Simulation summary

ScNiH₃ (space group Cmcm, orthorhombic) was studied in r2SCAN meta-GGA, where its spin polarization P of the electric current (P < 0 for minority spin) equals 17 %, its ω_p,min over all directions equals 2.63 eV, its intraband plasma frequency maximised over crystal directions equals 5.39 eV, its resistivity × mean free path (ρλ) equals 14.1 10⁻¹⁶ Ω m², its resistivity–mean free path product along the most favorable axis equals 8.4 10⁻¹⁶ Ω m² and its resistivity–mean free path product along the least favorable axis equals 29.7 10⁻¹⁶ Ω m². Within r2SCAN meta-GGA, SrHfZr₂N₄ (space group R3̄m, rhombohedral) is found to have a spin polarization P of the electric current (P < 0 for minority spin) of 0.00 %, an ω_p,min over all directions of 4.44 eV, an intraband plasma frequency maximised over crystal directions of 4.80 eV, a resistivity × mean free path (ρλ) of 17.4 10⁻¹⁶ Ω m², a resistivity–mean free path product along the most favorable axis of 15.9 10⁻¹⁶ Ω m² and a resistivity–mean free path product along the least favorable axis of 21.5 10⁻¹⁶ Ω m². Ta2WRe (space group P4/mmm) was studied in r2SCAN meta-GGA, where its spin polarization P of the electric current (P < 0 for minority spin) equals 0.00 %, its ω_p,min over all directions equals 6.09 eV, its intraband plasma frequency maximised over crystal directions equals 6.48 eV, its resistivity × mean free path (ρλ) equals 11.5 10⁻¹⁶ Ω m², its resistivity–mean free path product along the most favorable axis equals 10.8 10⁻¹⁶ Ω m² and its resistivity–mean free path product along the least favorable axis equals 12.0 10⁻¹⁶ Ω m². Ti₆Sb₂N (space group P3̄m1, trigonal) was studied in r2SCAN meta-GGA, where its spin polarization P of the electric current (P < 0 for minority spin) equals 0.00 %, its ω_p,min over all directions equals 2.41 eV, its intraband plasma frequency maximised over crystal directions equals 2.53 eV, its resistivity × mean free path (ρλ) equals 16.8 10⁻¹⁶ Ω m², its resistivity–mean free path product along the most favorable axis equals 16.8 10⁻¹⁶ Ω m² and its resistivity–mean free path product along the least favorable axis equals 16.8 10⁻¹⁶ Ω m². Cs₆NiAs₂ (space group Cmcm, orthorhombic) was studied in r2SCAN meta-GGA, where its spin polarization P of the electric current (P < 0 for minority spin) equals 0.00 %, its ω_p,min over all directions equals 0.43 eV, its intraband plasma frequency maximised over crystal directions equals 2.31 eV, its resistivity × mean free path (ρλ) equals 65.3 10⁻¹⁶ Ω m², its resistivity–mean free path product along the most favorable axis equals 37.0 10⁻¹⁶ Ω m² and its resistivity–mean free path product along the least favorable axis equals 962.6 10⁻¹⁶ Ω m². HoScNi (space group Pnma) was studied in r2SCAN meta-GGA, where its spin polarization P of the electric current (P < 0 for minority spin) equals 0.00 %, its ω_p,min over all directions equals 2.05 eV, its intraband plasma frequency maximised over crystal directions equals 2.96 eV, its resistivity × mean free path (ρλ) equals 20.2 10⁻¹⁶ Ω m², its resistivity–mean free path product along the most favorable axis equals 14.4 10⁻¹⁶ Ω m² and its resistivity–mean free path product along the least favorable axis equals 25.7 10⁻¹⁶ Ω m². Bi₂OF₃ (space group Pn3̄m, cubic) was studied in r²SCAN+rVV10, where its spin polarization P of the electric current (P < 0 for minority spin) equals 0.00 %, its √⟨v_F²⟩ equals 4.30 10⁵ m/s, its ω_p,min over all directions equals 3.15 eV, its resistivity × mean free path (ρλ) equals 22.1 10⁻¹⁶ Ω m², its resistivity–mean free path product along the most favorable axis equals 22.1 10⁻¹⁶ Ω m² and its resistivity–mean free path product along the least favorable axis equals 22.1 10⁻¹⁶ Ω m². Within r2SCAN meta-GGA, NaSrCl₄ (space group I4₁/amd, tetragonal) is found to have a spin polarization P of the electric current (P < 0 for minority spin) of 0.00 %, an ω_p,min over all directions of 0.07 eV, an intraband plasma frequency maximised over crystal directions of 3.21 eV, a resistivity × mean free path (ρλ) of 80.1 10⁻¹⁶ Ω m², a resistivity–mean free path product along the most favorable axis of 26.8 10⁻¹⁶ Ω m² and a √⟨v_F²⟩ of 4.79 10⁵ m/s. Within r2SCAN meta-GGA, copper(II) sulphide (CuS) (space group F4̄3m, cubic) is found to have a spin polarization P of the electric current (P < 0 for minority spin) of 0.00 %, an ω_p,min over all directions of 5.91 eV, an intraband plasma frequency maximised over crystal directions of 5.91 eV, a resistivity × mean free path (ρλ) of 7.8 10⁻¹⁶ Ω m², a resistivity–mean free path product along the most favorable axis of 7.8 10⁻¹⁶ Ω m² and a resistivity–mean free path product along the least favorable axis of 7.8 10⁻¹⁶ Ω m². Within r2SCAN meta-GGA, In4Sb3 (space group R-3m) is found to have a spin polarization P of the electric current (P < 0 for minority spin) of 0.00 %, an ω_p,min over all directions of 5.47 eV, an intraband plasma frequency maximised over crystal directions of 5.57 eV, a resistivity × mean free path (ρλ) of 14.6 10⁻¹⁶ Ω m², a resistivity–mean free path product along the most favorable axis of 14.4 10⁻¹⁶ Ω m² and a resistivity–mean free path product along the least favorable axis of 14.7 10⁻¹⁶ Ω m². Within r²SCAN+rVV10, monoclinic tantalum(IV) telluride (space group C2/m, monoclinic) is found to have a spin polarization P of the electric current (P < 0 for minority spin) of 0.00 %, a √⟨v_F²⟩ of 3.97 10⁵ m/s, an ω_p,min over all directions of 1.40 eV, a resistivity × mean free path (ρλ) of 39.7 10⁻¹⁶ Ω m², a resistivity–mean free path product along the most favorable axis of 19.3 10⁻¹⁶ Ω m² and a resistivity–mean free path product along the least favorable axis of 88.5 10⁻¹⁶ Ω m². LiTe3 (space group Im-3m) was studied in r²SCAN+rVV10, where its spin polarization P of the electric current (P < 0 for minority spin) equals 0.00 %, its √⟨v_F²⟩ equals 13.03 10⁵ m/s, its ω_p,min over all directions equals 7.12 eV, its resistivity × mean free path (ρλ) equals 13.2 10⁻¹⁶ Ω m², its resistivity–mean free path product along the most favorable axis equals 13.2 10⁻¹⁶ Ω m² and its resistivity–mean free path product along the least favorable axis equals 13.2 10⁻¹⁶ Ω m².